Computed values

Crystal; Symmetry; Case; Theory; Remark; Result
a-InGaZnO4 model prepared by cooling at 270 K/ps; -; In atom (bonded to 4 O at 2.02 to 2.08 Å), quenched structure 7, no defects; LAK on r²SCAN geometries; "such values missed their lab check, which had only other elements; a learned potential made the glass"; quadrupole coupling C_Q of ¹¹⁵In 211 MHz
the reaction Rh(acac)(CO)* → Rh(CO)* + acac* on Si-terminated MnP-type RhSi(011) (axes b < a < c); -; acac: acetylacetonate; rev-vdW-DF2; this method puts whole depositions too far uphill; reaction energy (each species adsorbed separately) -0.09 eV
loss of H⁺ and H2O from [Pb(NO3)(H2O)4]⁺ to give [Pb(NO3)(OH)(H2O)2] in water; -; ligand, in any protonation state: nitrate; ωB97M-V/SMD//B3LYP-D4 with no outer waters and a literature proton hydration energy; "this method missed its lab check; the method's mean absolute error on like measurements is 4.1 log units"; "pKa at 25 °C 3.7; standard Gibbs energy of reaction at 25 °C 20.9 kJ/mol"
β-Si3N4(0001) termination carrying 6.0 NH2 + 6.0 NH per nm²; -; "C atom (in C10H24N3W; bonded to 3 H and N; one of 2 alike) of the adsorbed product of the step N-H* + W(NtBu)2(NMe2)2 → N-W(NtBu)2(NMe2)* + HNMe2, at a coverage of 0.67/nm²"; PBEsol ΔSCF on r²SCAN+rVV10 geometries; "its lab check passed, but had no case like this; the product may have lower forms"; core-level C 1s binding energy (from the vacuum level of the adsorbate-free surface, calibrated to one measured line) 289.82 eV
wurtzite ZnO alloyed with Mg at 16.7% of the cation sites; -; (0001) epitaxial film, biaxial strain of +2%, alloy modelled by one Zn40Mg8O48 SQS, spatially uniform P reversal passing through hexagonal BN-like layers; PBEsol; not checked against measurements; "switching barrier 130.3 meV per formula unit; energy of the reversed state relative to the start, with the dopants left in place -0.1 meV per formula unit"
In2O3 (amorphous); -; reaction In-O + HF → In-F + H-O of one molecule with one In-O bond, reaction product for a single bond of length 2.08 Å selected for low TS energy, target In bound to 5 O, departing O bound to 3 In at 118° and 119° from the bond; r²SCAN+rVV10; "a learned potential made the glass; other bonds change too; the molecule falls apart with no barrier; the attacked bond doesn't fully break"; "Bader charge of the attacked In 1.99 e; Bader charge of the leaving O -1.32 e; Bader charge of the molecule's F -0.81 e; Bader charge of the transferred H 0.64 e"
gas-phase reaction HfCp2Cl2 + cyclo[OSiH2OSiH2OSiH2] → Hf(OSiH2OSiH2OSiH2Cl)Cp2Cl; -; "second reactant: a molecular model of a siloxane ring of three Si; surface modeled: silica"; PBE0-D3(BJ)//ωB97X-D3(BJ); not checked against measurements; activation enthalpy at 298 K (from separated reactants, singlet path) 88.5 kJ/mol
a-InGaZnO (In:Ga:Zn = 2:1:2); -; "Zn atom (neighbours O at 1.91, 1.95, 2.03 and 2.03 Å; H at 1.78 Å; nearest metal In at 2.91 Å; 1.78 Å from the defect) at an O vacancy holding two H (charge +1; as two H on metals; the missing O was bonded to 3 In and 1 Zn; nearest metals In at 2.0 Å, Zn at 2.1 Å, In at 2.3 Å, In at 2.5 Å and Zn at 3.6 Å)"; r2SCAN; "a learned potential made the glass; the structure isn't a minimum in HSE06; this form is never the stable one in HSE06"; "net s spin on the atom (in its PAW sphere) -0.012 electrons; net p spin on the atom (in its PAW sphere) -0.006 electrons; net d spin on the atom (in its PAW sphere) 0.082 electrons"
clean Si(001)-2×1; -; reaction SiH4(g) → SiH3* + H* (dissociative adsorption) at neighbouring atoms of two dimers in one row (bare Si and bare Si), 2.36 nm² cell; RPBE//r²SCAN+rVV10; "r2SCAN+rVV10 missed its lab check on barriers; a state with two lone dangling bonds may have a lower, spin-polarized form"; "activation barrier (from the adsorbed state) 0.24 eV; transition-state energy (relative to the separated reactants) 0.40 eV; reverse barrier 1.79 eV; overall barrier (largest rise from any state to a later one) 0.40 eV"
monoclinic ZrTe3; P21/m, monoclinic; relaxed using the r2SCAN functional, b the shortest axis and c the longest; LAK + Boltzmann transport with a constant relaxation time; "the same calculation in r2SCAN missed its lab check on Hall coefficients for a constant mean free path; without dispersion, so weakly bound layers or chains may lie too far apart; a component's sign depends on the scattering that is assumed; so anisotropic that a polycrystal's value can lie far from the mean; numerically unsure, as it hardly conducts in one direction"; ordinary weak-field Hall coefficient at 295 K (negative if electron-like) (averaged over directions) -16.1 ×10⁻¹⁰ m³/C
GaN(10-10)-supported Ta_2 cluster (bare support); -; lowest-energy isomer identified, without surface reaction; rev-vdW-DF2; "the same calculation in r2SCAN+rVV10 missed its lab check; rests on an intact structure that is metastable against reacting with the surface; a cluster reacted with the surface in this method"; "binding energy per atom against isolated adatoms (positive if bound) -0.38 eV; energy to detach one atom as an isolated adatom -0.75 eV; energy per atom relative to the bulk metal 2.35 eV; binding energy per atom against free atoms (positive if bound) 5.90 eV"
amorphous In-Ga-Zn oxide (In:Ga:Zn = 4:1:1); -; "In atom (bonded to 5 O; to 6 O without the defect; 2.67 Å from the defect) at an O vacancy holding one H (charge -1; as H on metal; the missing O was bonded to 2 In, 1 Ga and 1 Zn; nearest metals Zn at 1.8 Å, In at 1.8 Å, Zn at 2.5 Å, In at 2.7 Å and In at 3.5 Å)"; r2SCAN; "such values missed their lab check, which had only other elements; a learned potential made the glass; it may ionize in a larger cell; metals trap two of the electrons, and in HSE06 such forms are almost never as stable as charge +1"; "quadrupole coupling C_Q of ¹¹⁵In 205 MHz; field-gradient asymmetry η 0.07"
second transition state in the aqueous cleavage of the Si-Si bond of SiH(SiH3)(OH)-SiH3 (a cluster model of silicon) by water; -; "3 further explicit waters, in pure water, associative path; at this point: Si-Si breaks"; ωB97M-V/SMD//B3LYP-D4; -; "Si-Si Wiberg bond order (bond to the leaving group) 0.17; intrinsic atomic orbital charge on the central Si 1.16 e; intrinsic atomic orbital charge on the leaving Si -0.26 e"
wurtzite AlN alloyed with Gd at 25% of the cation sites; -; no applied stress, one SQS realization with cell contents Al36Gd12N48; LDA; -; "static permittivity perpendicular to c (at fixed strain) 10.59; static permittivity along c (at fixed strain) 13.09"
gaseous AlH2Ph; -; name: dihydrido(phenyl)aluminium; ωB97X-D3(BJ); -; "Hirshfeld charge on the Al atom 0.50 e; Hirshfeld charge on each lone H on the central Al -0.17 e; Hirshfeld charge on the phenyl ligand -0.17 e"
neutral N atom interacting with a neutral Y atom in vacuum; -; lowest-energy state found, with respect to the isolated atoms; scalar-relativistic Hartree-Fock; not checked against measurements; "interaction energy (1 Å apart) 41.47 eV; interaction energy (1.1 Å apart) 24.02 eV; interaction energy (1.2 Å apart) 13.65 eV; interaction energy (1.3 Å apart) 7.514 eV; interaction energy (1.4 Å apart) 3.899 eV; interaction energy (1.5 Å apart) 1.808 eV"
a-InGaZnO (In:Ga:Zn = 1:4:1); -; "H atom (neighbours Ga at 1.60 Å (which has 3 O), Ga at 1.98 Å (3 O); nearest O at 2.47 and 2.55 Å; H at 2.03 Å) at an O vacancy holding two H (charge 0; as two H on metals; the missing O was bonded to 3 Ga; nearest metals Ga at 1.8 Å, Ga at 2.0 Å, Ga at 2.4 Å, Ga at 2.8 Å and Zn at 3.2 Å)"; HSE06 on r²SCAN geometries; "such values missed their lab check, which had only other elements; a learned potential made the glass"; "quadrupole coupling C_Q of ²H 0.072 MHz; field-gradient asymmetry η 0.34"
D022 VNi3; -; single-crystalline, specularity parameter p = 0, average over crystal orientations; r²SCAN + a Boltzmann size-effect model; "not checked against measurements; its bulk resistivity comes from a calculation that missed its lab check"; "thin-film resistivity at 295 K (5 nm thick) 25.3 μΩ cm; thin-film resistivity at 295 K (10 nm thick) 19.4 μΩ cm; thin-film resistivity at 295 K (20 nm thick) 16.3 μΩ cm; thin-film resistivity at 295 K (50 nm thick) 14.5 μΩ cm"
amorphous Al2O3/amorphous InGaZn4O7 heterostructure; -; int. 2; HSE06; "one small model of the interface; this method missed its lab check"; "valence band offset (VBM of amorphous InGaZn4O7 less that of amorphous Al2O3) 0.10 eV; conduction band offset (CBM of amorphous Al2O3 less that of amorphous InGaZn4O7) 2.86 eV"
the gas-phase dissociation CF3CH=CF2⁻ → CF2CHCF2⁻ + F; -; parent molecule: 1,1,3,3,3-pentafluoropropene; ωB97M-V//ωB97X-D3(BJ); not checked against measurements; dissociation energy at 0 K 4.09 eV
clean W(110) single-crystal surface; -; ordered monolayer of the carboxylic acid C3H6O2 (R-COOH → RCOO* + ½ H2, R = ethyl); optB88-vdW on rev-vdW-DF2 geometries; "not checked against measurements; a small difference, which magnifies errors"; reaction energy per added molecule (on going from 4.04 to 4.72 per nm², negative if favourable) -2.9 eV
N vacancy close to the Si3N4/Al0.25Ga0.75N interface for the two polar orientations of Al0.25Ga0.75N; -; d = 3.3 Å from interface 2 into Al0.25Ga0.75N, (000-1) N-face of Al0.25Ga0.75N abutting Si3N4, NN: 1 Al + 3 Ga; HSE06; "one site in one model; this method missed its lab check"; isotropic Al-27 hyperfine coupling of the atom with the most spin (charge state 0) 189.1 MHz
an isolated pair of neutral Cu and Br atoms; -; lowest electronic state found, head-on collision, by centre-of-mass energy; scalar-relativistic r²SCAN; not checked against measurements; "distance of closest approach (at 1000 eV) 0.581 Å; distance of closest approach (at 3000 eV) 0.4042 Å"
SiHFCl⁺ + F + 2e⁻ channel in electron ionization of gaseous SiHF2Cl; -; -; ωB97M-V//ωB97X-D3(BJ); not checked against measurements; thermochemical threshold energy at 0 K 14.76 eV
gaseous SiF4; -; name: silicon tetrafluoride; ωB97M-V//ωB97X-D3(BJ); -; "F 2p share of the orbital emptied by vertical ionization 100 %; root-mean-square radius of the orbital emptied by vertical ionization 1.7 Å"
SiCl4/α-cristobalite SiO2(101) with 4.9 F nm⁻²; -; undissociated, 0.61 molecules/nm²; ωB97M-V//r²SCAN+rVV10; not checked against measurements; adsorption energy (negative if bound) -0.39 eV
fluorine-doped P6₃mc ZnO with 2.08% substitution on the oxygen sublattice (8.8×10²⁰ dopant atoms/cm³); -; neutral dopants in a periodic supercell, undoped r2SCAN lattice parameters, without SOC; r2SCAN; not checked against measurements; "shift of the valence band edge on doping (aligned at the host's cores) -0.019 eV; spectral weight kept by the valence band edge 95 %; share of the valence band edge on F 0.1 %; shift of the conduction band edge on doping (aligned at the host's cores) -0.060 eV; spectral weight kept by the conduction band edge 99 %; share of the conduction band edge on F 0.5 %"
rhombohedral TlS; R-3m, rhombohedral; -; r²SCAN + Boltzmann transport with electron-phonon scattering; "this method missed its lab check on Hall coefficients for a constant mean free path; without dispersion, so weakly bound layers or chains may lie too far apart; its Fermi surface is small, so slight doping could change this greatly; it has a gap, or nearly one, in some functional, so may be no metal; so anisotropic that a polycrystal's value can lie far from the mean"; "ordinary weak-field Hall coefficient at 295 K (negative if electron-like) (field along a) -544 ×10⁻¹⁰ m³/C; ordinary weak-field Hall coefficient at 295 K (negative if electron-like) (field along c) -698 ×10⁻¹⁰ m³/C; ordinary weak-field Hall coefficient at 295 K (negative if electron-like) (averaged over directions) -595 ×10⁻¹⁰ m³/C; phonon-limited Hall mobility at 295 K (from the means over directions) 200 cm²/(V s)"
vacant O site in amorphous Ga–Zn oxide (Ga:Zn = 5:1); -; 174-atom model no. 3; r²SCAN + transition-state theory; "a learned potential made the glass; not checked against measurements; corrected for the glass's own relaxation"; "log10 of the defect's diffusivity in cm²/s (at 100 °C, Fermi level at the conduction band minimum, with trapping at charge 0) -21.8; log10 of the defect's diffusivity in cm²/s (at 200 °C, Fermi level at the conduction band minimum, with trapping at charge 0) -17.4; log10 of the defect's diffusivity in cm²/s (at 300 °C, Fermi level at the conduction band minimum, with trapping at charge 0) -14.6; log10 of the defect's diffusivity in cm²/s (at 400 °C, Fermi level at the conduction band minimum, with trapping at charge 0) -12.6"
Sc-doped, O-deficient tetragonal ZrO2 (P42/nmc) with Sc on 6.25% of cation sites and compensating vacancies on 1.56% of O sites; -; no applied stress, one SQS realization with cell contents Zr30Sc2O63; r²SCAN+rVV10; -; "effective coordination number of Sc 6.1; mean bond length of Sc 2.141 Å; effective coordination number of Zr 6.8; mean bond length of Zr 2.158 Å; effective coordination number of O 3.4; mean bond length of O 2.157 Å"
H-for-O substitution in the Ti3AlC(001)/a-HfO2/Ti3AlC(001) stack; -; 1.8 angstrom from the electrode's outer atomic plane at interface no. 1, bonding partners 1 Al and 2 Hf, 7.2×10¹³ per square centimetre; HSE06; "one site in one model; run without spin; only its sign was checked against measurements"; shift of the electron barrier (positive if the effective work function rises) -0.06 eV
orthorhombic SrZn2; Imma, orthorhombic; structure optimized with r2SCAN, axes chosen so that b > c > a; HSE06; -; mean Fermi velocity 6.40 ×10⁵ m/s